| formula | symmetry | system | method | remark | result |
|---|---|---|---|---|---|
| LuC8 | P6/mmm | - | MACE-MPA-0 (machine-learned potential) | - | elastic stiffness coefficient c44 15.25 GPa; Hill-averaged Poisson ratio 0.315 |
| CuGePO | R3m | - | PBEsol | - | elastic stiffness coefficient c44 29.82 GPa; Hill-averaged Poisson ratio 0.298; polycrystalline longitudinal sound velocity 5.443 km/s; S-wave velocity of the polycrystalline material 2.921 km/s; θ_D from the mean sound velocity 389.7 K |
| Ga₇As₂Sb₅ | R3m | - | PET-OMAD-S+D3(BJ) (machine-learned potential) | - | elastic stiffness coefficient c44 25.20 GPa; Hill-averaged Poisson ratio 0.278; H_V (empirical estimate) 4.352 GPa; polycrystalline longitudinal sound velocity 4.053 km/s; S-wave velocity of the polycrystalline material 2.247 km/s; θ_D from the mean sound velocity 251.8 K |
| Al₂In₃Zr₃ | P6̄2m | - | SevenNet-l3i5 (machine-learned potential) | doubtful: it relaxed to a cell whose proportions differ from the given one's by over 8% | elastic stiffness coefficient c44 48.50 GPa; Hill-averaged Poisson ratio 0.339; polycrystalline longitudinal sound velocity 4.499 km/s; S-wave velocity of the polycrystalline material 2.219 km/s; θ_D from the mean sound velocity 268.5 K |
| CaAg4Sb2 | R-3m | - | MACE-MPA-0 (machine-learned potential) | - | elastic stiffness coefficient c44 11.14 GPa; Hill-averaged Poisson ratio 0.394; polycrystalline longitudinal sound velocity 2.944 km/s; S-wave velocity of the polycrystalline material 1.230 km/s; θ_D from the mean sound velocity 146.1 K |
| GaIn₄AsP₄ | R3m | - | PET-OMat-S (machine-learned potential) | - | elastic stiffness coefficient c44 28.05 GPa; Hill-averaged Poisson ratio 0.271; H_V (empirical estimate) 4.735 GPa; polycrystalline longitudinal sound velocity 4.626 km/s; S-wave velocity of the polycrystalline material 2.594 km/s; θ_D from the mean sound velocity 290.4 K |
| LaYHgZn | F-43m | - | PBEsol+SOC | - | elastic stiffness coefficient c44 29.14 GPa; Hill-averaged Poisson ratio 0.356; polycrystalline longitudinal sound velocity 3.307 km/s; S-wave velocity of the polycrystalline material 1.564 km/s; θ_D from the mean sound velocity 178.8 K |
| Ti2CuPb | P4/mmm | - | PET-OMat-S (machine-learned potential) | - | elastic stiffness coefficient c44 76.66 GPa; Hill-averaged Poisson ratio 0.306; polycrystalline longitudinal sound velocity 4.284 km/s; S-wave velocity of the polycrystalline material 2.266 km/s; θ_D from the mean sound velocity 291.2 K |
| InGeTe₃ | R3̄ | - | rVV10 | - | elastic stiffness coefficient c44 7.61 GPa; Hill-averaged Poisson ratio 0.299 |
| InPtY₂ | P4/mmm | - | PET-OMAD-S (machine-learned potential) | - | elastic stiffness coefficient c44 41.88 GPa; Hill-averaged Poisson ratio 0.349; polycrystalline longitudinal sound velocity 3.519 km/s; S-wave velocity of the polycrystalline material 1.693 km/s; θ_D from the mean sound velocity 198.8 K |
| SnPb₄S₄Se | R3̄m | - | PBEsol | - | elastic stiffness coefficient c44 50.69 GPa; Hill-averaged Poisson ratio 0.265; polycrystalline longitudinal sound velocity 3.700 km/s; S-wave velocity of the polycrystalline material 2.092 km/s; θ_D from the mean sound velocity 234.4 K |
| VY₂AsO₈ | I4̄m2 | - | SevenNet-l3i5 (machine-learned potential) | - | elastic stiffness coefficient c44 48.42 GPa; Hill-averaged Poisson ratio 0.328; polycrystalline longitudinal sound velocity 6.566 km/s; S-wave velocity of the polycrystalline material 3.323 km/s; θ_D from the mean sound velocity 462.8 K |
| CoIn2 | I4/mcm | - | PET-OMat-S (machine-learned potential) | - | elastic stiffness coefficient c44 34.28 GPa; Hill-averaged Poisson ratio 0.277; polycrystalline longitudinal sound velocity 3.780 km/s; S-wave velocity of the polycrystalline material 2.100 km/s; θ_D from the mean sound velocity 260.8 K |
| Zn₃Hg₃S₅Se | P3m1 | - | PET-OMAD-S (machine-learned potential) | - | elastic stiffness coefficient c44 19.49 GPa; Hill-averaged Poisson ratio 0.347; polycrystalline longitudinal sound velocity 3.818 km/s; S-wave velocity of the polycrystalline material 1.849 km/s; θ_D from the mean sound velocity 218.7 K |
| Sn3GeSi6 | R3m | - | PBEsol | - | elastic stiffness coefficient c44 37.56 GPa; Hill-averaged Poisson ratio 0.262; H_V (empirical estimate) 5.736 GPa; polycrystalline longitudinal sound velocity 5.370 km/s; S-wave velocity of the polycrystalline material 3.051 km/s; θ_D from the mean sound velocity 348.6 K |
| Al₂Cu₄HfSr | P6̄m2 | - | MACE-MPA-0 (machine-learned potential) | - | elastic stiffness coefficient c44 36.83 GPa; Hill-averaged Poisson ratio 0.278; polycrystalline longitudinal sound velocity 4.181 km/s; S-wave velocity of the polycrystalline material 2.318 km/s; θ_D from the mean sound velocity 293.3 K |
| ilmenite-type MgSnO3 | R-3 | - | PET-OMAD-S (machine-learned potential) | - | elastic stiffness coefficient c44 71.04 GPa; highest Γ-point phonon frequency of the simulation cell 609.8 cm^-1; Hill-averaged Poisson ratio 0.281; polycrystalline longitudinal sound velocity 6.687 km/s; S-wave velocity of the polycrystalline material 3.694 km/s; θ_D from the mean sound velocity 545.3 K |
| Hg₄MgS₄Se | R3m | - | PET-OMAD-S (machine-learned potential) | - | elastic stiffness coefficient c44 10.93 GPa; Hill-averaged Poisson ratio 0.392; polycrystalline longitudinal sound velocity 3.284 km/s; S-wave velocity of the polycrystalline material 1.386 km/s; θ_D from the mean sound velocity 158.7 K |
| RhNaK₂H₆ | P3̄m1 | - | BLYP | - | elastic stiffness coefficient c44 4.22 GPa; Hill-averaged Poisson ratio 0.223; polycrystalline longitudinal sound velocity 3.500 km/s; S-wave velocity of the polycrystalline material 2.091 km/s; θ_D from the mean sound velocity 263.5 K |
| Al₂MgTe₄ | P4̄2m | - | PET-OMat-S (machine-learned potential) | - | elastic stiffness coefficient c44 18.13 GPa; Hill-averaged Poisson ratio 0.276; polycrystalline longitudinal sound velocity 3.479 km/s; S-wave velocity of the polycrystalline material 1.936 km/s; θ_D from the mean sound velocity 199.7 K |
| Lu₂MgSiO₆ | R3̄ | - | MACE-MPA-0 (machine-learned potential) | - | elastic stiffness coefficient c44 54.87 GPa; Hill-averaged Poisson ratio 0.240; polycrystalline longitudinal sound velocity 5.077 km/s; S-wave velocity of the polycrystalline material 2.970 km/s; θ_D from the mean sound velocity 448.1 K |
| CuHg2AlSe4 | I-42m | - | PET-OMat-S (machine-learned potential) | - | elastic stiffness coefficient c44 27.83 GPa; Hill-averaged Poisson ratio 0.330; polycrystalline longitudinal sound velocity 3.458 km/s; S-wave velocity of the polycrystalline material 1.741 km/s; θ_D from the mean sound velocity 195.8 K |
| ZnLu | Pm3̄m | with the lattice vectors of ScZn | rev-vdW-DF2 | - | elastic stiffness coefficient c44 72.88 GPa; Hill-averaged Poisson ratio 0.309; polycrystalline longitudinal sound velocity 4.020 km/s; S-wave velocity of the polycrystalline material 2.112 km/s; θ_D from the mean sound velocity 265.9 K |
| ScPt2Pb | Fm-3m | - | HSE06 | - | elastic stiffness coefficient c44 44.11 GPa; Hill-averaged Poisson ratio 0.448 |
| In₃RhPd₂ | P3̄m1 | - | SevenNet-0 (machine-learned potential) | - | elastic stiffness coefficient c44 16.13 GPa; Hill-averaged Poisson ratio 0.432; polycrystalline longitudinal sound velocity 3.896 km/s; S-wave velocity of the polycrystalline material 1.347 km/s; θ_D from the mean sound velocity 174.9 K |
| Rb₂TeBr₄ | I4/mmm | - | PET-OMat-S (machine-learned potential) | - | elastic stiffness coefficient c44 2.88 GPa; Hill-averaged Poisson ratio 0.289; polycrystalline longitudinal sound velocity 1.945 km/s; S-wave velocity of the polycrystalline material 1.060 km/s; θ_D from the mean sound velocity 100.9 K |
| Zn₂PdBa | R3̄m | - | PET-OMAD-S (machine-learned potential) | - | elastic stiffness coefficient c44 12.13 GPa; Hill-averaged Poisson ratio 0.344; polycrystalline longitudinal sound velocity 3.318 km/s; S-wave velocity of the polycrystalline material 1.619 km/s; θ_D from the mean sound velocity 189.4 K |
| BiNa₂KO₄ | I4̄2m | - | PET-OMAD-S (machine-learned potential) | - | elastic stiffness coefficient c44 15.22 GPa; Hill-averaged Poisson ratio 0.329; polycrystalline longitudinal sound velocity 3.474 km/s; S-wave velocity of the polycrystalline material 1.755 km/s; θ_D from the mean sound velocity 227.3 K |
| MnCs₂Cl₄Br₂ | I4/mmm | - | PBEsol | - | elastic stiffness coefficient c44 7.23 GPa; max. atomic spin moment m_s 2.822 μB; Hill-averaged Poisson ratio 0.264; polycrystalline longitudinal sound velocity 2.288 km/s; S-wave velocity of the polycrystalline material 1.296 km/s; θ_D from the mean sound velocity 138.1 K |
| SnIn₂Se | I4̄2d | - | PBEsol | - | elastic stiffness coefficient c44 21.49 GPa; Hill-averaged Poisson ratio 0.325; polycrystalline longitudinal sound velocity 3.330 km/s; S-wave velocity of the polycrystalline material 1.695 km/s; θ_D from the mean sound velocity 177.0 K |
| bismuth(III) phosphate | I4₁/a | - | PET-OMAD-S (machine-learned potential) | - | elastic stiffness coefficient c44 38.95 GPa; Hill-averaged Poisson ratio 0.380; polycrystalline longitudinal sound velocity 5.169 km/s; S-wave velocity of the polycrystalline material 2.272 km/s; θ_D from the mean sound velocity 336.3 K |
| LaTaN2S | P4mm | - | PET-OMat-S (machine-learned potential) | - | elastic stiffness coefficient c44 25.41 GPa; Hill-averaged Poisson ratio 0.309; polycrystalline longitudinal sound velocity 4.862 km/s; S-wave velocity of the polycrystalline material 2.556 km/s; θ_D from the mean sound velocity 323.9 K |